DFT results

formula, theory, electron MFP at 300 K from r²SCAN [nm]
AlB2-type ZrB2, "phonons alone in r²SCAN, at 300 K", 47.2